With DFT (PBEsol), we obtain for neutral V_Al in Ca2LaAlN (P4/mmm) (calculated in a cell of 30 atoms) a density of states within about 0.4 eV of the Fermi energy of 0.636 states/eV per atom. With vdW-DF3-opt2, we obtain for neutral O_i in Sr4Mg3 (P6/mmm) (calculated in a cell of 42 atoms) a density of states within about 0.4 eV of the Fermi energy of 1.046 states/eV per atom. With revTPSS, we obtain for Ni3Si4 (C2/m) a density of states within about 0.4 eV of the Fermi energy of 0.322 states/eV per atom. With r2SCAN+SOC, we obtain for Hf_Zr (3-fold site) in 312 MAX phase Zr3C2Sn (1/18 substitution) a substitutional energy of 0.06 eV. With DFT (r2SCAN), we obtain for the (110) surface of V3W6Cr2 (C2/m) (12.7 Å film) a workfunction of 4.62 eV. Calculations on TaNi2Al3 (P4/mmm) with DFT (r2SCAN) yield a V/N of 13.3 Å³ per atom. With r2SCAN+rVV10, we obtain for a nanosheet of MoNCl3 (P-1) (2 layers thick) an IP of 8.00 eV. With DFT (r2SCAN), we obtain for Se_Cl in CsYSnCl6 (P312) (doped with 2.78% selenium) a mean dopant-site bond length (CN = 2) of 2.704 Å.